DFT results

compound  symmetry  case  functional  remark  result
YAgCuPb  F-43m, cubic  -  LDA  -  formation energy -0.3 eV atom⁻¹
Ag<sub>3</sub>VTe<sub>4</sub>  P-43m, cubic  -  r²SCAN  -  cell volume per atom 33 A^3/atom
Sc2Te2ClBr  Cm  -  HSE06+D3  doubtful  conduction-band effective mass 1.34 m_e
In<sub>7</sub>Te  Fm-3m, cubic  -  PBEsol  doubtful: the k-mesh, or the interpolation on it, may be too coarse  density of states within about 0.2 eV of the Fermi energy 0.379 states/eV per atom
Si2GeO6  C2  -  PBEsol  -  static relative permittivity 5
SnBi<sub>4</sub>S<sub>7</sub>  P-3m1, trigonal  -  r2SCAN+rVV10  -  conduction-band effective mass 0.25 m_e
1:2 ordered perovskite Ba<sub>3</sub>MgTa<sub>2</sub>O<sub>9</sub>  -  at a pressure of 9 GPa  HLE17  -  conduction-band effective mass 0.85 m_e
MgNi<sub>2</sub>O<sub>3</sub>  Immm, orthorhombic  -  PBEsol  -  cell volume per atom 9 A^3/atom
Cd<sub>3</sub>ZnSSe<sub>3</sub>  P3m1, trigonal  ε_[1-100] = -0.75%, uniaxial  MACE-MPA-0 (machine-learned potential)  -  cell volume per atom 27 A^3/atom
NiPdHg<sub>2</sub>  P4/mmm, tetragonal  -  PET-OMat-S (machine-learned potential)  -  single-crystal elastic constant C44 50.42 GPa; polycrystalline Poisson's ratio ν (Hill average) 0.373; longitudinal sound velocity v<sub>l</sub> (polycrystalline) 3.380 km/s; transverse elastic wave velocity in the polycrystal 1.519 km/s; Debye temperature from elastic constants 198.4 K
BaZnCdGa2  Imm2  -  PBEsol  without LO-TO splitting  highest optical phonon frequency at Γ 175 cm^-1
Ni<sub>4</sub>B  R-3m, rhombohedral  -  PBEsol+SOC  -  total magnetic moment per atom 0.1 μB/atom
AgHg2InSe4  C2  -  HSE06  -  theoretical band gap 0.4 eV
Ba6Bi3N2  I4/mmm  -  PBEsol  -  cell volume per atom 36 A^3/atom
MgCd<sub>2</sub>Hg<sub>2</sub>Te<sub>5</sub>  C2/m, monoclinic  at a pressure of 8 GPa  r²SCAN  -  density of states within about 0.2 eV of the Fermi energy 0.371 states/eV per atom
Hf<sub>2</sub>ZrTaW<sub>4</sub>Si<sub>4</sub>  Amm2, orthorhombic  -  PBEsol  -  cell volume per atom 16 A^3/atom
Zn2Hg2SSe2Te  Amm2  on the lattice of Zn2Cd2SSe2Te  HSE06  -  absorption edge at α = 10 μm⁻¹ 2.641 eV; optical reflectivity at a wavelength of 589 nm 23.24 %; RI at 589 nm 2.842; k (589 nm) 0.218; RI at 193 nm 2.260; k (193 nm) 1.958
Co<sub>6</sub>N  P-31m, trigonal  -  r²SCAN  -  theoretical band gap 0.0 eV
ordered Cd<sub>0.5</sub>Zn<sub>0.5</sub>Te  P-4m2, tetragonal  ε_[110] = +1%, uniaxial  r²SCAN  -  cell volume per atom 32 A^3/atom
SnZnSSe  P3m1, trigonal  +3% (0001) biaxial strain  LAK  -  hole effective mass (harmonic mean over directions) 0.436 m_e
CrZn  P4/nmm, tetragonal  -  HSE06  -  theoretical band gap 0.0 eV
Mn<sub>2</sub>Pt<sub>2</sub>Ni<sub>7</sub>  C2/m, monoclinic  -  PBEsol  -  ⟨d⟩ from the Mn site to its 12 NNs 2.521 Å
W<sub>2</sub>Re<sub>2</sub>S<sub>5</sub>Te<sub>3</sub>  P3m1, trigonal  -  OFR2  -  density of states within about 0.4 eV of the Fermi energy 0.359 states/eV per atom
NiPtCu<sub>6</sub>  P4/mmm, tetragonal  -  EAM (force field)  -  VRH shear modulus G 61.27 GPa; modulus of elasticity (Hill average) 161.8 GPa; single-crystal elastic constant C11 248.9 GPa; single-crystal elastic constant C12 69.54 GPa; single-crystal elastic constant C13 129.8 GPa; single-crystal elastic constant C33 194.8 GPa
Hf<sub>6</sub>Co<sub>4</sub>Cu<sub>5</sub>Au  Amm2, orthorhombic  ε_[001] = -2.4%, uniaxial  PBEsol  -  cell volume per atom 15 A^3/atom
PdCu<sub>15</sub>  P-6m2, hexagonal  -  r²SCAN  -  incompressibility 163 GPa
Pt<sub>4</sub>Se  P-42<sub>1</sub>c, tetragonal  -  rMS-RPBEl  doubtful: it includes the strain energy of another functional's geometry  formation energy 0.2 eV atom⁻¹
K2ZrPoO6  Fm-3m  -  PET-MAD-S 1.6 (machine-learned potential)  -  longitudinal sound velocity v<sub>l</sub> (polycrystalline) 7.075 km/s; transverse elastic wave velocity in the polycrystal 4.162 km/s; Debye temperature from elastic constants 569.0 K
Ga7P2AsSb4  R3m  -  PET-OMAD-S (machine-learned potential)  without LO-TO splitting  highest optical phonon frequency at Γ 341 cm^-1
Pb<sub>2</sub>CdSnTe<sub>4</sub>  Fmmm, orthorhombic  -  LAK  -  theoretical band gap 0.0 eV
Y<sub>5</sub>Nb<sub>2</sub>O<sub>12</sub>  C2/m, monoclinic  -2% (001) biaxial strain  r²SCAN  -  density of states within about 0.4 eV of the Fermi energy 0.073 states/eV per atom; elastic strain energy 10.95 meV atom⁻¹; average in-plane stress (tensile positive) -6.436 GPa
Cd<sub>2</sub>SnSiAs<sub>4</sub>  Fmm2, orthorhombic  -  r²SCAN  -  crystal density 5.334 g cm⁻³; average nearest-neighbor distance 2.478 Å